First-principles data

| compound | symmetry | case | functional | remark | direction-averaged residual resistivity per atomic percent in the dilute limit [μΩ cm per at.%] |
|---|---|---|---|---|---|
| Al4 Ca1 | I4/mmm, #139 | rearranged configuration of N initially on the Al site, starting from the Al site at Wyckoff position 4d | RPBE + defect scattering theory | not checked against measurements; a host atom left its site as it relaxed | 41.4 |